Formula & Case & Method & Remark & Shortest bond from adsorbate O to surface Mo [Å] & O-H bond length within the adsorbate [Å] \\
\hline
adsorbed OH on a molybdenum (110) surface already covered with 1.7 ethylbenzene molecules per square nanometer & 1.75 nm² cell, PhEt: ethylbenzene & rev-vdW-DF2 & the search may have missed a lower arrangement of the layer & 2.15 & 0.97 \\